Computed values

gaseous WCp, name: (cyclopentadienyl)tungsten | ωB97M-V//ωB97X-D3(BJ) (remark: a ground state's spin is unsure; a structure keeps a stray imaginary mode) | W 6s AO contribution to the ionized MO (vertical ionization): 75 % | W 5d AO contribution to the ionized MO (vertical ionization): 8 % | C 2p AO contribution to the ionized MO (vertical ionization): 4 % | fraction of the orbital vacated by vertical ionization not spanned by the occupied free-atom shells: 10 % | RMS radius of the orbital vacated by vertical ionization: 1.9 Å
gaseous W(CO)(NH3), name: ammine(carbonyl)tungsten | ωB97M-V//ωB97X-D3(BJ) | W 6s AO contribution to the ionized MO (vertical ionization): 60 % | W 5d AO contribution to the ionized MO (vertical ionization): 33 % | RMS radius of the orbital vacated by vertical ionization: 2.0 Å